Simulation summary

Within r2SCAN, Na3LaN (space group P4/mmm) is found to have a net moment of 0.00 μB per atom.